According to r2SCAN, Cu_i migration in rutile GeO2 (path: the lowest for long-range travel along one line, charge +2) (remark: the supercell may bias an open shell's anisotropy; not checked against measurements) has an energy barrier to migration with the cell volume changed hydrostatically by -1.5% of 0.418 eV, an energy barrier to migration with the cell volume changed hydrostatically by +1.5% of 0.396 eV, a migration energy at -2% biaxial strain in the (001) plane of 0.445 eV, a migration energy at +2% biaxial strain in the (001) plane of 0.344 eV, a diffusion barrier for the most favourable orientation under uniaxial [100] loading, strain -1% of 0.470 eV and a diffusion barrier for the most favourable orientation under uniaxial [100] loading, strain +1% of 0.455 eV.
According to PBEsol, migration of the gold vacancy in cubic Au (space group Fm-3m) (path: a nearest-neighbour hop) (remark: this method missed its lab check) has an energy barrier to migration with the cell volume changed hydrostatically by -1.5% of 0.691 eV, an energy barrier to migration with the cell volume changed hydrostatically by +1.5% of 0.601 eV, a diffusion barrier with -2% equibiaxial strain applied in the (111) plane (most favourable orientation) of 0.684 eV, a diffusion barrier with +2% equibiaxial strain applied in the (111) plane (most favourable orientation) of 0.590 eV, a diffusion barrier for the most favourable orientation under uniaxial [100] loading, strain -1% of 0.625 eV and a diffusion barrier for the most favourable orientation under uniaxial [100] loading, strain +1% of 0.595 eV.